- SnGe3SSe3 [Pm], Se-site Br (next to 2 Ge and 1 Sn), 1 out of 12: DFT-PBE (remark: doubtful: it includes the strain energy of another functional's geometry) substitution energy 0.36 eV
- RbMgBO3 [P6_3/mmc], B-site Si, 1 out of 6: PBEsol+D3(BJ) (remark: doubtful: it includes the strain energy of another functional's geometry) substitution energy 1.80 eV
- Cd3Hg2S3Se2 [R3m], S-site I (next to 4 Cd), 1 out of 12: MACE-MPA-0 (machine-learned potential) substitution energy 0.41 eV
- GeSiCSn [P3m1], Sn-site Sb, 1 out of 9: PBE+D3(BJ) (remark: doubtful: it includes the strain energy of another functional's geometry) substitution energy 1.38 eV